* AlSn in #187: r2SCAN formation energy 0.27 eV per atom